hydroxylated monoclinic HfO2(-111), with 2.3 terminal OH and 2.3 bridging OH per nm², adsorbed product of the step O-H* + O-Zr(C5H5)(NMe2)2* → (O)2Zr(C5H5)(NMe2)* + HNMe2 (earlier: ZrCp(NMe2)3 binds at O-H and loses NMe2 as HNMe2), coverage 0.76 per nm²
functional: r2SCAN on r2SCAN+rVV10 geometries
remark: the product may have lower forms
E_vac(with adsorbate) − E_vac(without adsorbate): -0.32 eV

(101)-oriented α-cristobalite SiO2 with a single-silanol surface concentration of 4.9 × 10¹⁴ cm⁻², intact adsorbed WCl5, surface coverage 0.61 nm⁻²
functional: r2SCAN on r2SCAN+rVV10 geometries
E_vac(with adsorbate) − E_vac(without adsorbate): 0.35 eV

hydroxylated anatase TiO2(001), with 4.7 terminal OH per nm², intact adsorbed InMe3, coverage 0.78 per nm²
functional: r2SCAN on r2SCAN+rVV10 geometries
remark: the real surface's full reconstruction is left out
E_vac(with adsorbate) − E_vac(without adsorbate): -0.08 eV